First-principles data

monoclinic RhVO₄ in #13 was studied in r2SCAN+U, where its formation energy per atom equals -1.75 eV atom⁻¹.
tetragonal Ni₉Ge₄B₂ in #121 was studied in DFT-r2SCAN, where its V/N equals 10.9 Å³ per atom.
Within DFT-PBEsol, orthorhombic Al₇Zr₁₈N₁₂ in #51 is found to have a shear modulus of elasticity of 120 GPa and a modulus of elasticity in tension of 295 GPa.
Within HSE06 with spin-orbit coupling where it matters, at 300 K, tetragonal Ag₂BeSiTe₄ in #82 (carriers: holes) is found to have a HSE06 hole DOS mass of 0.39 mₑ.